DFT results

When wurtzite zinc telluride(11-20) (P6_3mc) (outermost layer ZnTe, subsurface ZnTe) is calculated with r2SCAN+rVV10, the outward relaxation of surface Zn atoms relative to the slab center is -0.54 Å and the outward relaxation of surface Te atoms relative to the slab center is 0.18 Å.